amorphous-phase InGaZnO₄, O atom (bonded to 2 In, 1 Ga and 1 Zn; 3.60 Å from the defect) at interstitial H (charge +1; as a hydroxyl; nearest metals Zn at 2.3 Å, In at 2.5 Å, Zn at 2.6 Å, Ga at 2.6 Å and Zn at 2.8 Å) by r2SCAN (remark: such values missed their lab check; a learned potential made the glass; the sign means little, as η is near 1) -> ¹⁷O C_Q 2.73 MHz, quadrupole asymmetry parameter η 0.91